ordered RbIBr1.5Cl0.5 (R3m, No. 160)
functional: PET-MAD-S 1.6 (machine-learned potential)
B_0: 11 GPa

Sr2Ag2AsPO8 (Amm2, No. 38)
functional: Hartree-Fock
B_0: 73 GPa

SrMgO4 (C2, No. 5)
functional: PET-MAD-S 1.6 (machine-learned potential)
B_0: 95 GPa

Zr4PdAu (P4/mmm, No. 123)
functional: PET-OMat-S (machine-learned potential)
B_0: 114 GPa

Pd2Cu3In3 (P-62m, No. 189)
functional: PET-OMat-S (machine-learned potential)
remark: doubtful: it relaxed to a cell whose proportions differ from the given one's by over 8%
B_0: 97 GPa

NbRhCo2 (P4/mmm)
functional: HSE06
B_0: 271 GPa

Nb2RuCu (P4/mmm, No. 123)
functional: PET-OMat-S (machine-learned potential)
B_0: 193 GPa

ordered InP0.75Sb0.25 (Pmm2, No. 25)
functional: PET-MAD-S 1.6 (machine-learned potential)
B_0: 58 GPa

SrPbTi2SnO8 (Cm, No. 8)
functional: PBEsol
B_0: 112 GPa

ordered SrMgAuSi1.5Ge0.5 (C2, No. 5)
functional: PBEsol
B_0: 72 GPa

TaAgCu4 (F-43m, No. 216)
functional: EAM (force field)
B_0: 127 GPa

Ba2Ir2Zn (Immm, No. 71)
functional: PET-OMat-S (machine-learned potential)
B_0: 62 GPa